InGaZnO₄ (amorphous, low density, 5.53 g/cm³), O atom (bonded to 1 In and 3 Zn at 1.92 to 2.29 Å), quenched structure 3, no defects; LAK on r2SCAN geometries (remark: such values missed their lab check; a learned potential made the glass); quadrupole coupling C_Q of ¹⁷O: -1.68 MHz